Within vdW-DF2, monoclinic IrRh2P3I5Cl (Cm, no. 8) is found to have a maximum zone-centre vibrational frequency of the computational cell of 380.0 cm^-1 and a mixing energy relative to Rh3P3I5Cl and Ir3P3I5Cl in the P31m structure of -2.324 meV per atom.
monoclinic Ti2WAl3 (P2/m, no. 10) was studied in PET-OMAD-S (machine-learned potential), where its maximum zone-centre vibrational frequency of the computational cell equals 347.1 cm^-1.
PbSeS (Ima2) was studied in PET-MAD-S 1.6 (machine-learned potential), where its maximum zone-centre vibrational frequency of the computational cell equals 353.8 cm^-1.
tetragonal ordered Mg0.5Hg0.5Si0.5Ge0.5As2 (I-4, no. 82) was studied in optPBE-vdW, where its maximum zone-centre vibrational frequency of the computational cell equals 355.4 cm^-1 and its mixing energy relative to MgHgSi2As4 and MgHgGe2As4 in the I-4 structure equals -0.671 meV per atom.
orthorhombic silicon ditelluride (SiTe2) (Ibam, no. 72) was studied in PET-OMat-S+D3(BJ) (machine-learned potential), where its maximum zone-centre vibrational frequency of the computational cell equals 393.8 cm^-1.
Within r²SCAN+D3(BJ), orthorhombic ordered K0.5Na0.5Mg0.5Zn0.5P (Pmm2, no. 25) is found to have a maximum zone-centre vibrational frequency of the computational cell of 356.2 cm^-1 and a mixing energy relative to KNaMg2P2 and KNaZn2P2 in the P4mm structure of -6.289 meV per atom.
rhombohedral BaAlGaB2O7 (R3, no. 146) was studied in SevenNet-0+D3(BJ) (machine-learned potential), where its maximum zone-centre vibrational frequency of the computational cell equals 1261 cm^-1.
cubic Ti4C (Pm-3m, no. 221) was studied in MACE-MPA-0 (machine-learned potential), where its maximum zone-centre vibrational frequency of the computational cell equals 571.6 cm^-1.
Within HSE06 hybrid DFT, BaCaBi2O4I2 (Amm2) is found to have a maximum zone-centre vibrational frequency of the computational cell of 548.2 cm^-1 and a mixing energy relative to CaBiO2I and BaBiO2I in the Cmcm structure of 12.10 meV per atom.
tetragonal MnCdTe2 (P-4m2, no. 115) was studied in DFT (PBEsol), where its maximum zone-centre vibrational frequency of the computational cell equals 191.1 cm^-1, its max. atomic spin moment m_s equals 4.359 μ_B and its mixing energy relative to CdTe and MnTe in the F-43m structure equals -20.80 meV per atom.
monoclinic Cd3Te2Se (Cm, no. 8) was studied in PET-OMat-S (machine-learned potential), where its maximum zone-centre vibrational frequency of the computational cell equals 164.9 cm^-1 and its mixing energy relative to CdSe and CdTe in the R3m structure equals 10.82 meV per atom.
rhombohedral YInSe2 (R-3m, no. 166) was studied in DFT (PBEsol) (remark: doubtful: it relaxed to a cell whose proportions differ from the given one's by over 8%), where its maximum zone-centre vibrational frequency of the computational cell equals 201.5 cm^-1.
monoclinic K3BrCl2F6 (C2/m, no. 12) was studied in HSE06 hybrid DFT, where its maximum zone-centre vibrational frequency of the computational cell equals 482.3 cm^-1 and its mixing energy relative to KClF2 and KBrF2 in the C2/m structure equals 0.790 meV per atom.
Within PET-OMat-S (machine-learned potential), tetragonal CaMg2Pd2 (I4/mmm, no. 139) is found to have a maximum zone-centre vibrational frequency of the computational cell of 313.9 cm^-1.
Within rigid-ion Morse (force field), cubic BTO is found to have a maximum zone-centre vibrational frequency of the computational cell of 771.8 cm^-1.
Within HSE06 hybrid DFT, Ba2ZrSnO6 (R-3) is found to have a maximum zone-centre vibrational frequency of the computational cell of 789.7 cm^-1.